DFT results

Randomly placed In atoms on Al sites in scandium trialuminide in Pm-3m, No. 221 (25.0 per 100 lattice sites, or 33% of the Al sites) was studied in PBEsol, where its shortest distance from In to the nearest In equals 2.94 Å, its shortest distance from In to the nearest Sc equals 2.90 Å, its shortest distance from In to the nearest Al equals 2.88 Å, its shortest distance from Sc to the nearest Sc equals 4.04 Å, its shortest distance from Sc to the nearest Al equals 2.85 Å and its shortest distance from Al to the nearest Al equals 2.77 Å.